Simulation summary

Crystal & Case & Functional & Isotropic HFCC for ¹³C [MHz] & b(¹³C) (where A∥ = a + 2b) [MHz] & net unpaired spin inside the atomic Voronoi polyhedron [electrons] & s-orbital spin population in the atom's PAW sphere [electrons] & Site-projected net spin of p character (PAW sphere) [electrons] \\
\hline
4H-SiC & silicon-site copper (Cu$_\text{Si}$), 4H polytype, charge -2, spin 1/2, on the hexagonal site of Si, about Cs symmetry, nucleus: C with 3 Si at 1.82 to 1.85 Å and 1 Cu at 2.01 Å, 2.01 Å from the atom with the most spin, mean of 2 alike & hybrid DFT (HSE06) & 42.6 & 17.4 & 0.175 & 0.009 & 0.093 \\